compound & space group & case & theory & remark & result \\
\hline
gaseous Ru(Me-amd)2 & - & name: bis(N,N'-dimethylacetamidinato)ruthenium & binary-encounter-Bethe (BEB) theory on G0W0 levels//ωB97X-D3(BJ) & not checked against measurements & maximum total EI cross section 41.0 Å²; electron ionization (EI) cross-section peak energy 72 eV \\
A-type La2O3 & - & Al_La–Ge_La center, most stable configuration of each charge state & r2SCAN meta-GGA & its two charges lie on unlike sites or axes; not checked against measurements & transition level ε(3−/1−) measured from the VBM 3.75 eV \\
amorphous multicomponent oxide with In, Ga and Zn cations in a mole ratio of 3:2:1 & - & O atom (bonded to 1 In, 1 Ga and 1 Zn; 2.86 Å from the defect) at an O vacancy (charge +2; the missing O was bonded to 2 In, 1 Ga and 1 Zn; nearest metals In at 2.4 Å, In at 2.5 Å, Ga at 2.6 Å, Zn at 2.9 Å and Zn at 3.0 Å) & HSE06 on r2SCAN geometries & such values missed their lab check; a learned potential made the glass & ¹⁷O quadrupole coupling constant (C_Q) 5.29 MHz \\
aqueous cleavage of the Si-O bond of Si(OH)3-OH by OH⁻ with N(CH3)4⁺ & - & 1 M pre-complexed etchant, +3 explicit H2O, associative route & LC-ωPBE-D3(BJ)/SMD//B3LYP-D4 & this method missed its lab check & maximum Gibbs energy rise from the reactants or any minimum to a later transition state at 25 °C 53.1 kJ/mol; log10 of the Eyring rate constant per bond (s⁻¹) at 25 °C and 1 M preassociated etchant 3.5 \\
trigonal tantalum carbide (Ta2C) & P-3m1 & vacancy-mediated migration of Mg, Ta-substitutional, in a pair with V_Ta, rich limits at Δμi = 0 or zero vacancy formation energy, whichever is reached first, without other compounds & RPBE on r2SCAN geometries & the same calculation in r2SCAN missed its lab check; diffusion in real samples may be far faster & Ta-rich activation energy for diffusion via equilibrium vacancies 8.00 eV; C-rich activation energy for diffusion via equilibrium vacancies 7.01 eV \\
gallium phosphide (GaP) & - & N_P–O_P center, charge -1, C1 symmetry, atom: the defect's N, with 4 Ga as neighbours & r2SCAN meta-GGA & the cell may be too small & largest principal self-force constant with all other atoms frozen 13.4 eV/Å²; on-site force constant along the intermediate principal axis (all other atoms fixed) 11.4 eV/Å²; self-force constant along the softest principal axis with the rest of the lattice frozen 9.60 eV/Å² \\
*ZrI4 + *H → *ZrI3 + *HI on ZrAl3(110) (D0₂₃, Al-terminated) & - & - & optB88-vdW//rev-vdW-DF2 & the same calculation in rev-vdW-DF2 missed its lab check; the saddle is only one stage's, and another may be higher; DFT didn't follow the whole path & Ea relative to separately adsorbed reactants 2.23 eV \\
the gas-phase protolysis CrO2Cl2 + H2O2 → CrO2(OOH)Cl + HCl & - & - & PBE0-D3(BJ)//ωB97X-D3(BJ) & the same calculation in ωB97M-V missed its lab check on activation energies & enthalpy of the singlet transition state relative to the separated reactants at 298 K 66.5 kJ/mol \\
amorphous multicomponent oxide with In, Ga and Zn cations in a mole ratio of 1:3:6 & - & O atom (bonded to 1 In, 1 Ga and 2 Zn; 2.68 Å from the defect) at an O vacancy with one H 2.3 Å away (charge -1; as H on metal; the missing O was bonded to 1 Ga and 3 Zn; the metals nearest to the vacant site are Ga at 1.5 Å, Zn at 1.7 Å, Zn at 1.7 Å, Zn at 2.6 Å and In at 3.4 Å) & LAK on r2SCAN geometries & such values missed their lab check; a learned potential made the glass; metals trap two of the electrons, and in HSE06 such forms are almost never as stable as charge +1; the sign means little, as η is near 1 & ¹⁷O quadrupole coupling constant (C_Q) -2.75 MHz \\
adsorbate-free wurtzite-structure ZnO(10-10) & - & ordered monolayer of the carboxylic acid C19H38O2 (R-COOH → RCOO* + H*, R = octadecyl, H* on a surface anion), 1-molecule cell, 2.98 molecules/nm² & rev-vdW-DF2 & - & number of gauche defects in the chains 0 per cell; mean number of adsorbate–substrate bonds 2 per molecule; bond length ⟨r(O_mol–Zn_surf)⟩ 2.01 Å \\
reaction Cu(hfac)(vtms)* → Cu(CF3C(O)CC(CF3)O)(vtms)* + H* on Al-terminated θ-CuAl2(001) precovered with 1.6 CH3CH(CH2)CH3 per nm² & - & 1.83 nm² cell, hfac: hexafluoroacetylacetonate, vtms: vinyltrimethylsilane, SiC5H12 & r2SCAN+rVV10//rev-vdW-DF2 & the same calculation in rev-vdW-DF2 missed its lab check on clean surfaces' barriers; the layer has a lower arrangement that the search missed & activation energy from the adsorbed reactant 2.47 eV; transition-state energy referenced to the vapour-phase reactant -1.29 eV \\
GaAs (F-43m) with Sc on 3.12% of the Ga sites (6.9×10²⁰ cm⁻³) & - & periodic array of neutral dopants, at the undoped r2SCAN lattice, no spin-orbit coupling & HSE06 on r2SCAN geometries & not checked against measurements & free carriers per dopant in the host bands 0.00; theoretical intrinsic band gap of the host material 1.304 eV; theoretical energy gap between the highest occupied and lowest unoccupied bands of the doped cell on the k-point mesh 1.421 eV \\
amorphous multicomponent oxide with In, Ga and Zn cations in a mole ratio of 1:3:2 & - & Ga atom (bonded to 4 O; 3.33 Å from the defect) at interstitial H (charge +1; as a hydroxyl; nearest metals Ga at 2.5 Å, Ga at 2.5 Å, Ga at 3.3 Å, Zn at 3.4 Å and Ga at 3.5 Å) & HSE06 on r2SCAN geometries & such values missed their lab check; a learned potential made the glass & nuclear quadrupole coupling constant C_Q of ⁷¹Ga 20.9 MHz \\
gas-phase ligand exchange Ru(acac)2(CO)2 + BH3 → RuH(acac)(CO)2 + BH2OC(CH3)(CHC(CH3)(O)) & - & acac: acetylacetonate & transition-state theory with Eckart tunneling on r2SCAN-D4//ωB97X-D3(BJ) (ωB97X-V for some structures) & not checked against measurements; overstated, as the saddle lies below the reactants & log10 of the high-pressure-limit rate constant (cm³ molecule⁻¹ s⁻¹) at 100 °C -11.4; log10 of the high-pressure-limit rate constant (cm³ molecule⁻¹ s⁻¹) at 200 °C -11.9; log10 of the high-pressure-limit rate constant (cm³ molecule⁻¹ s⁻¹) at 300 °C -12.2; log10 of the high-pressure-limit rate constant (cm³ molecule⁻¹ s⁻¹) at 400 °C -12.3 \\
Zn-substituted BAs (F-43m, B-site dopant fraction 3.12%, dopant concentration 1.1×10²¹ cm⁻³) & - & neutral dopants arranged periodically, fixed undoped r2SCAN cell, without spin-orbit interaction & LAK on r2SCAN geometries & not checked against measurements & depth of the Fermi level below the VBM 0.339 eV; conduction band minimum relative to the Fermi level 1.861 eV \\
β-Ga2O3 & C2/m & Fe_Ga–H_i center, Ga site type: 6 × O at mean 2.00 Å, spin polarization 4 μB at q = +2 and 5 μB at q = +1 & HISS & the pair isn't bound at some charges; such values missed their lab check & full width at half maximum of the emission band at 0 K for electron capture at charge +2 0.67 eV \\